Computed values

[PBE+SOC] MoSe2, sheet, on the lattice of MoS2: effective mass of electrons = 0.53 m0